Simulation summary

crystal  symmetry  method  result
Zn2BaAs2  Fddd  r²SCAN+rVV10  Bader volume averaged over Ba sites 28.2 Å³; Bader volume averaged over Zn sites 15.5 Å³; Bader volume averaged over As sites 30.2 Å³
AgNiTi  I4mm  r2SCAN meta-GGA  Bader volume averaged over Ti sites 10.0 Å³; Bader volume averaged over Ni sites 14.9 Å³; Bader volume averaged over Ag sites 18.5 Å³
BePt4Ce2Si3  P-4m2  r2SCAN meta-GGA  Bader volume averaged over Ce sites 19.1 Å³; Bader volume averaged over Pt sites 24.3 Å³; Bader volume averaged over Be sites 3.2 Å³; Bader volume averaged over Si sites 11.9 Å³
CuRhTa  Imm2  r2SCAN meta-GGA  Bader volume averaged over Ta sites 13.6 Å³; Bader volume averaged over Rh sites 17.1 Å³; Bader volume averaged over Cu sites 12.4 Å³
CoTi3Hf3As2  P-62m  r2SCAN meta-GGA  Bader volume averaged over Hf sites 16.5 Å³; Bader volume averaged over Ti sites 11.9 Å³; Bader volume averaged over Co sites 20.5 Å³; Bader volume averaged over As sites 23.4 Å³
Ni3Cs2Te4  Fmmm  r²SCAN+rVV10  Bader volume averaged over Cs sites 37.4 Å³; Bader volume averaged over Ni sites 16.8 Å³; Bader volume averaged over Te sites 37.5 Å³
RuCu2EuSr2O8  P4/mmm  r²SCAN+U  Bader volume averaged over Sr sites 16.3 Å³; Bader volume averaged over Eu sites 14.1 Å³; Bader volume averaged over Cu sites 9.4 Å³; Bader volume averaged over Ru sites 9.4 Å³; Bader volume averaged over O sites 12.1 Å³
Hf2CoRhAs2  Pm  r2SCAN meta-GGA  Bader volume averaged over Hf sites 13.9 Å³; Bader volume averaged over Co sites 14.2 Å³; Bader volume averaged over Rh sites 19.2 Å³; Bader volume averaged over As sites 21.1 Å³
Mo2BiF11  Ibam  r²SCAN+U  Bader volume averaged over Bi sites 15.7 Å³; Bader volume averaged over Mo sites 10.5 Å³; Bader volume averaged over F sites 14.0 Å³
PtNiY2  P2_1/m  r2SCAN meta-GGA  Bader volume averaged over Y sites 16.1 Å³; Bader volume averaged over Ni sites 23.6 Å³; Bader volume averaged over Pt sites 29.0 Å³
Ti8C5  R-3m  r2SCAN meta-GGA  Bader volume averaged over Ti sites 11.6 Å³; Bader volume averaged over C sites 13.6 Å³
W5V4Ta2  P-1  r2SCAN meta-GGA  Bader volume averaged over Ta sites 16.3 Å³; Bader volume averaged over V sites 11.5 Å³; Bader volume averaged over W sites 18.0 Å³
TcRb2CsBr8  P2/m  r²SCAN+rVV10  Bader volume averaged over Cs sites 40.4 Å³; Bader volume averaged over Rb sites 26.0 Å³; Bader volume averaged over Tc sites 13.9 Å³; Bader volume averaged over Br sites 36.3 Å³
MoTaTi  Cmcm  r2SCAN meta-GGA  Bader volume averaged over Ti sites 12.2 Å³; Bader volume averaged over Ta sites 18.0 Å³; Bader volume averaged over Mo sites 20.0 Å³
SnY2C  R-3m  r2SCAN meta-GGA  Bader volume averaged over Y sites 15.8 Å³; Bader volume averaged over Sn sites 37.9 Å³; Bader volume averaged over C sites 20.5 Å³
BiCdSrI  R-3m  r²SCAN+rVV10  Bader volume averaged over Sr sites 21.1 Å³; Bader volume averaged over Cd sites 25.5 Å³; Bader volume averaged over Bi sites 43.8 Å³; Bader volume averaged over I sites 56.5 Å³